Computed values

Alᵢ[0] in AlGa₅N₅As [P3m1] (vs. pure elements, 48 atoms/cell) was studied in DFT (LDA) (remark: doubtful: it includes the strain energy of another functional's geometry), where its formation energy equals 0.56 eV.

Within r²SCAN+rVV10, V_{S}[0] (4-fold site) in Bi₂MnMgS₄Cl₂ [C2/m] (vs. pure elements, 30 atoms/cell) (remark: not the ground state; doubtful: it includes the strain energy of another functional's geometry) is found to have a formation energy of 2.49 eV.

V_{Ge}[0] (site 1 of 7) in Sn₃Si₅CGe₇ [Cm] (vs. pure elements, 48 atoms/cell) was studied in TM (remark: doubtful: it includes the strain energy of another functional's geometry), where its formation energy equals 1.03 eV.

Within DFT-PBEsol, V_{Sb}[0] (next to 1 Al and 3 In) in Al₂In₅As₄Sb₃ [Cm] (vs. pure elements, 28 atoms/cell) (remark: doubtful: it relaxed to a cell whose proportions differ from the given one's by over 8%) is found to have a formation energy of 2.27 eV.

A neutral Au vacancy in ScIrAu2 [P4/mmm] (32-atom cell, from the pure elements) was studied in hybrid DFT (HSE06) (remark: doubtful: it includes the strain energy of another functional's geometry), where its formation energy equals 1.72 eV.

Within r²SCAN+SOC, a neutral Pd vacancy in Y4PdS2 [Cmcm] (28-atom cell, from the pure elements) (remark: doubtful: it includes the strain energy of another functional's geometry) is found to have a formation energy of 2.74 eV.

Within MACE-MPA-0 (machine-learned potential), Xeᵢ[0] in Hf₃Cu₂Zn₃ intermetallic [P-62m] (vs. pure elements, 24 atoms/cell) (remark: doubtful: it relaxed to a cell whose proportions differ from the given one's by over 8%) is found to have a formation energy of 0.11 eV.

Biᵢ[0] in In₂BiTe (indium bismuth telluride) [R-3m] (vs. pure elements, 28 atoms/cell) was studied in DFT (r2SCAN), where its formation energy equals 1.59 eV.

A neutral Ru vacancy in LaRu2In2B [P4/mmm] (24-atom cell, from the pure elements) was studied in DFT (r2SCAN), where its formation energy equals 1.82 eV.

A neutral Tl vacancy in LiTl2GaF6 [P-3m1] (30-atom cell, from the pure elements) was studied in AM05 (remark: doubtful: it includes the strain energy of another functional's geometry), where its formation energy equals 3.39 eV.

Within r²SCAN+SOC, a neutral N vacancy (next to 2 Hf and 4 Ti) in Hf3TiN4 [P4/mmm] (32-atom cell, from the pure elements) is found to have a formation energy of 2.98 eV.

V_{C}[0] (next to 1 Cr, 1 Ta and 4 Zr) in CrZr₂TaC₄ (chromium zirconium tantalum carbide) [Cmmm] (vs. pure elements, 32 atoms/cell) was studied in DFT (r2SCAN), where its formation energy equals 0.94 eV.